- Nd3GdAl4O12 [Pm]: DFT (r2SCAN) (remark: 4f moments left out; the magnetic order is undecided) maximum local moment m_max 6.88 Bohr magnetons, saturation magnetic polarisation Js 0.39 T, E(lowest non-FM order) − E(FM) 0.0 meV per magnetic atom
- TlNi15AlSi7O32 [Cm]: r2SCAN+U maximum local moment m_max 1.70 Bohr magnetons, saturation magnetic polarisation Js 0.00 T, E(lowest non-FM order) − E(FM) -3 meV per magnetic atom
- Ba3Ir [P63/mcm]: r2SCAN+D3 (remark: the magnetic order is undecided) maximum local moment m_max 0.03 Bohr magnetons, saturation magnetic polarisation Js 0.02 T, Fermi-level spin polarization magnitude 2 %
- Ti15Sn4TcO40 [P-1]: DFT (r2SCAN) maximum local moment m_max 1.66 Bohr magnetons, saturation magnetic polarisation Js 0.00 T, E(lowest non-FM order) − E(FM) -5 meV per magnetic atom